Computed values

compound  case  method  remark  ground-state Al partial charge from intrinsic atomic orbitals [e]
amorphous Al2O3 on amorphous SiO2  Al atom (bonded to 4 O at 1.70 to 1.89 Å; 2.9 Å from the defect's centre; 3.2 Å into the amorphous Al2O3 from the interface) at an O vacancy with added 2 H (charge +2; 0.4 Å into the amorphous Al2O3 from the interface) in a stack  DFT-HSE06  one small model of the interface; includes a wider rearrangement of the stack  1.38